Compound	Space group	Case	Functional	Result
HfTe4	P4/mcc	(110) surface, ending in Te over Te and Hf	r²SCAN+rVV10	outward displacement of the outermost Te atoms relative to the slab centre -0.10 Å
rhodochrosite (MnCO3)	R-3c	(10-11) surface, ending in half a plane of MnO2 over CO	r²SCAN+U	outward displacement of the outermost Mn atoms relative to the slab centre -0.30 Å
B6P(01-12) surface	R-3m	terminated by B over 2 B	r²SCAN	outward displacement of the outermost B atoms relative to the slab centre -0.14 Å
Sr2CoSbO6	C2/m	(111) surface, ending in 2 O over O	r²SCAN+U	outward displacement of the outermost O atoms relative to the slab centre -0.15 Å
KAu(SO4)2(110) surface	C2/c	terminated by K over 2 O	r²SCAN	outward displacement of the outermost K atoms relative to the slab centre -0.38 Å
C15H12CoN6O3(100) surface	P-1	terminated by N (out of CNH2) over N, C (out of C3NH), C, C, 2 C, H, C2NH (out of C3NH), C, C, NH, CH2 (out of CNH2) and H	r²SCAN+rVV10	outward displacement of the outermost N atoms relative to the slab centre -2.23 Å
BaAl4S7 (barium aluminum sulfide)	Pmn2_1	(110) surface plane, terminated by Al over S	r²SCAN	outward displacement of the outermost Al atoms relative to the slab centre -0.45 Å
Tb3MnB7	Cmcm	(100) surface, ending in Tb3MnB7 over Tb3MnB7	r²SCAN	outward displacement of the outermost Tb atoms relative to the slab centre 0.20 Å; outward displacement of the outermost Mn atoms relative to the slab centre -0.05 Å